Simulation summary

With GFN1-xTB (tight binding), we obtain for AsIn$_3$P$_2$ in Imm2, No. 44 a G$_{VRH}$ of 21.26 GPa, an aggregate Young's modulus Y (VRH) of 57.25 GPa, a ν (Hill average) of 0.347, a Vickers hardness predicted by an empirical model of 3.210 GPa, a longitudinal wave velocity of the polycrystalline aggregate of 4.287 km s⁻¹ and a transverse elastic wave velocity in the polycrystal of 2.076 km s⁻¹.
With r²SCAN+D3(BJ)-ATM, we obtain for AuO$_2$Sr in R-3m, No. 166 an average volume per atom of 19.7 Å³/atom.
Calculations on CsI$_6$InRb$_2$ in R3, No. 146 with evGW@r²SCAN yield a theoretical direct band gap of 4.724 eV.
Calculations on AlBiN$_4$Sc$_2$ in Pmmm, No. 47 with r²SCAN yield a D$_{calc}$ of 6.586 g cm⁻³, an avg. NN distance r$_{NN}$ of 2.177 Å, a unit-cell parameter a of 3.149 Å, a b-axis length of 4.709 Å, a c of 6.495 Å and an average distance from the Bi site to its 6 nearest neighbors of 2.446 Å.
Calculations on indium antimony telluride (In$_3$SbTe$_2$) in Immm, No. 71 (P = 2 GPa) with r²SCAN+SOC yield an average volume per atom of 28.3 Å³/atom.
Calculations on iron palladium (FePd) in I4$_1$/amd, No. 141 (+0.5% biaxial strain parallel to (001)) with DFT-LDA yield an average volume per atom of 12.8 Å³/atom.
With r²SCAN, we obtain for ordered Si$_{0.5}$Sn$_{0.5}$ in P-6m2, No. 187 (-2% biaxial strain parallel to (0001)) a lowest zone-center optical phonon frequency (negative if imaginary) of 49.87 cm⁻¹, a directionally averaged lattice thermal conductivity κ$_L$ at 300 K of 63.47 W/m·K, a basal-plane (⊥ c) lattice thermal conductivity at T = 300 K of 70.16 W/m·K, a lattice thermal conductivity in the c direction at 300 K of 50.09 W/m·K and an orientation-averaged phonon thermal conductivity at 300 K for isotopically pure material of 74.47 W/m·K.
Calculations on HfPt2Ga in P63/mmc (on the lattice of TiPt2Ga) with r²SCAN+SOC yield a N(E) within ~0.2 eV of E$_F$ of 0.368 states/eV per atom.